## substitutional nitrogen impurity (N_O) in low-density (5.53 g cm⁻³) amorphous InGaZnO4, charge -1, as a nitride ion, with N bonded to Zn at 2.00 Å, Zn at 2.00 Å, In at 2.10 Å, In at 2.12 Å
r²SCAN results
remark: a learned potential made the glass
highest harmonic vibrational frequency of the defect atoms (host fixed): 656 1/cm
net atomic charge of that N from Bader analysis: -1.51 e